Computed values

the aqueous cleavage of the Ga-As bond of Ga(OH)2(H2O)-AsH2 (a cluster model of GaAs) by HF, 3 further explicit waters, etchant at 1 mol/L, a path on which the metal first binds the new group; r2SCAN-D4/SMD//B3LYP-D4 (remark: this method missed its lab check; includes the metal's uptake of water; the metal may hold too few waters); Gibbs energy of the 2nd intermediate with respect to the infinitely separated reactants at 25 °C (bond retained, new group other than water coordinated to the metal) -8.0 kJ/mol
fluorinated (-111) facet of m-ZrO₂ carrying 18.0 F per square nanometre, ligand transfer F* + SiBr4 → Br* + SiFBr3, which hands Br to a top Zr atom (originally bonded to 5 F and 3 O), in-plane supercell area: 1.33 nm2; r2SCAN+rVV10 (remark: the product has a lower form; the starting site has a lower form; the surface is metastable, as it has a lower form); ΔE_ZPE for the reaction, from isolated reactants to isolated products 0.01 eV
O interstitial in 2:1:2 (In:Ga:Zn) amorphous In-Ga-Zn oxide, at a site where it rests at charge 0 as a peroxide ion, with O bonded to Ga at 1.97 Å, In at 2.24 Å, and O bonded to Zn at 1.98 Å, Zn at 2.00 Å, Zn at 2.43 Å; HISS (remark: a learned potential made the glass; not checked against measurements, and a related check on crystals missed; a single hole may be bound too weakly; one site in one model; a lower form exists; includes a lasting rearrangement of the glass); (-1/-2) thermodynamic transition level below the conduction band edge 1.77 eV; (-1/-2) thermodynamic transition level above the valence band edge 1.37 eV
β-Si3N4(10-10) with 4.5 NH2 and 4.5 NH per nm², O atom (in C5H7O2, which has no bond to the surface; bonded to C; accepting 3 H bonds from N; one of 2 alike) of reacted acetylacetone (enol) (split into C5H7O2 (with no bond to the surface) and H (on N)), coverage 0.76 per nm²; HSE06 ΔSCF on r2SCAN+rVV10 geometries (remark: not checked against measurements; other products may be lower); O 1s binding energy shift relative to O bonded to C in gas-phase acetylacetone -2.41 eV
the reaction SiFI3* → SiI3* + F* on Ni/Si-terminated NiSi(010) (axes b < a < c); harmonic transition-state theory on rev-vdW-DF2 (remark: this method missed its lab check on barriers; an adsorbate has partly split; it probably has a faster way to split; only an estimate, as no saddle converged; a reactant or product has no intact minimum); log₁₀(k_−1/s⁻¹), reverse step, per site with θ = 1 for each reacting adsorbate, T = 300 °C 0.4
AlN(0001) otherwise covered with H, reaction B(C2H5)3(g) + NH2* → NH(B(C2H5)2)* + C2H6(g) (exchange with a surface group; the two bonds swap partners) at a surface Al atom, H on three top atoms in four, a neighbouring Al bears H, 1.00 nm² cell; HSE06-D3(BJ)//r2SCAN+rVV10 (remark: not checked against measurements; the surface rearranged as it relaxed); final-state energy with the by-product desorbed, referenced to the isolated reactants -1.53 eV; ΔE_rxn from separated reactants to products still adsorbed on the surface -1.75 eV; gaseous product desorption energy 0.22 eV
HfO2 (space group Pca21), Ti on Hf's site next to Zr on Hf's site, charge +1, spin 1/2, about C1 symmetry; PBEsol on HSE06 geometries (remark: a lower, rearranged state exists; the electron may be partly the host's own); total net spin on hafnium atoms -0.02 electrons; total net spin on oxygen atoms 1.04 electrons; total net spin on titanium atoms -0.02 electrons; total net spin on zirconium atoms 0.00 electrons
a-In–Ga–Zn–O with cation ratio In:Ga:Zn = 2:1:1, O atom (bonded to 2 In and 2 Zn at 1.91 to 2.33 Å), melt-quench model no. 8, without defects; r²SCAN (remark: such values missed their lab check; a learned potential made the glass); ¹⁷O QCC (C_Q) 3.21 MHz; electric field gradient asymmetry parameter 0.69